DFT results

| formula | symmetry | case | experiment | theory | remark | result |
|---|---|---|---|---|---|---|
| Sr3CaO4 | Cmmm | - | - | MACE-MPA-0 (machine-learned potential) | - | Hill-averaged shear modulus G<sub>H</sub> 58.89 GPa; Young's modulus E in the Hill approximation 144.4 GPa; VRH Poisson's ratio 0.226; longitudinal sound speed in the polycrystalline material 6.045 km/s; polycrystalline transverse sound velocity 3.595 km/s; θ<sub>D</sub>^el 463.5 K |
| tetragonal LiAlS<sub>2</sub> | I-42d | - | - | revM06 | - | calculated E<sub>g</sub> 5.94 eV |
| cubic LiCu<sub>3</sub>ZrTe<sub>4</sub> | P-43m | - | - | AM05 | - | C<sub>44</sub> 11.79 GPa; VRH Poisson's ratio 0.347; longitudinal sound speed in the polycrystalline material 3.175 km/s; polycrystalline transverse sound velocity 1.537 km/s; θ<sub>D</sub>^el 173.2 K |
| tetragonal LiAg<sub>2</sub>PSe<sub>4</sub> | I-4 | with the lattice vectors of LiAg<sub>2</sub>SbSe<sub>4</sub> | - | r²SCAN | - | mean nearest-neighbor separation 2.427 angstrom; P-site bond length averaged over the 4 nearest neighbours 2.252 angstrom |
| trigonal Cs<sub>6</sub>OSe<sub>2</sub> | P-3m1 | under 1 GPa pressure | - | LDA | - | volume per atom 33.2 Å^3/atom |
| In6GaSb7 | R3 | - | - | r²SCAN | - | volume per atom 34.2 Å^3/atom |
| TiVO4 | I-4m2 | on the lattice of TiNbO4 | - | GGA-PBEsol | - | density of states within about 0.2 eV of the Fermi energy 0.609 states/eV per atom; spin polarization around the Fermi energy 96.55 %; highest spin magnetic moment among all atomic sites 0.983 Bohr magnetons |
| rhombohedral Y<sub>2</sub>IrPd<sub>3</sub> | R-3m | under 4 GPa pressure | - | HSE | - | volume per atom 17.9 Å^3/atom |
| monoclinic Rb<sub>4</sub>ZnCdPbSn | Cm | - | - | HSE | - | calculated E<sub>g</sub> 0.56 eV |
| cubic Ru | Pm-3n | - | Ru (hcp, P63/mmc): density 12.4 g/cm³ (298 K) | r²SCAN | - | crystallographic density D<sub>x</sub> 12.06 g cm⁻³; mean nearest-neighbor separation 2.476 angstrom; a-axis lattice constant 4.810 angstrom; mean first-shell distance at the Ru site 2.771 angstrom |
| tetragonal Ta<sub>2</sub>Co<sub>2</sub>Al | P4/mbm | +3% biaxial strain parallel to (001) | - | LDA | doubtful | ΔE vs. the undeformed cell 20.62 meV atom⁻¹ |
| Al2PN | Amm2 | - | - | r²SCAN | doubtful: it includes the strain energy of another functional's geometry | E<sub>f</sub> -0.57 eV/atom |
| cubic NpN | Fm-3m | - | - | HSE | doubtful | volume per atom 15.0 Å^3/atom |
| cubic Hf<sub>3</sub>N<sub>4</sub> | I-43d | +1.2% strain applied along the [111] axis | - | GLLB-SC | - | m<sub>h</sub>* (harmonic average over directions) 0.553 m0 |
| CBrAs | R3m | - | - | HSE06+D3 | - | calculated minimum direct band gap 4.118 eV; m<sub>h</sub>* (harmonic average over directions) 1.332 m0 |
| rhombohedral Sr<sub>2</sub>ZrPbO<sub>6</sub> | R3 | - | - | LDA | - | volume per atom 13.9 Å^3/atom |